First-principles data

According to LDA, rutile-type silicon(IV) oxide (strained +3.6% in shear between [100] and [001]) has a lowest zone-center optical phonon frequency (negative if imaginary) of 215.3 cm^-1 and a relative permittivity ε_r (electronic contribution, averaged over directions) of 3.424. When unstrained SiO2 (amorphous) is measured, the electronic permittivity is 2.15 (high-frequency dielectric constant).